Yb3Mg2Si3 [Cmcm] by DFT (r2SCAN) → computed band gap 0.00 eV
BeAl2SiN4 [Pc] by hybrid DFT (HSE06) → computed band gap 6.42 eV